Calculations on the dissociation of adsorbed Al(N(CH3)2)3I into adsorbed Al(N(CH3)2)3 and I on Al-terminated Al3Ti(110) with rev-vdW-DF2 yield a length of the breaking Al-I bond in the transition state of 3.52 Å, a rigid-slab imaginary frequency at the first-order saddle point, given as a positive number of 33 cm-1, a q_ads(TS), net Bader charge of -1.17 e and a zero-point energy correction to the forward activation energy of -0.04 eV.

With rev-vdW-DF2, we obtain for surface decomposition of Al(CH3)ClI* to Al(CH3)Cl* + I* on the Al termination of Al3Ta(110) a length of the breaking Al-I bond in the transition state of 4.71 Å, a rigid-slab imaginary frequency at the first-order saddle point, given as a positive number of 14 cm-1, a q_ads(TS), net Bader charge of -0.98 e and a zero-point energy correction to the forward activation energy of -0.01 eV.

Calculations on the reaction Al(Me-amd)I2* → Al(Me-amd)I* + I* on Al/Co-terminated CoAl(110) (Me-amd: N,N'-dimethylacetamidinate) with rev-vdW-DF2 yield a length of the breaking Al-I bond in the transition state of 3.46 Å, a rigid-slab imaginary frequency at the first-order saddle point, given as a positive number of 10 cm-1, a q_ads(TS), net Bader charge of 0.21 e and a zero-point energy correction to the forward activation energy of -0.01 eV.

Calculations on the reaction AlI4* → AlI3* + I* on Al/Sc-terminated Al3Sc(111) with rev-vdW-DF2 (remark: further bonds break past the saddle) yield a length of the breaking Al-I bond in the transition state of 2.77 Å, a rigid-slab imaginary frequency at the first-order saddle point, given as a positive number of 49 cm-1, a q_ads(TS), net Bader charge of -0.90 e and a zero-point energy correction to the forward activation energy of -0.01 eV.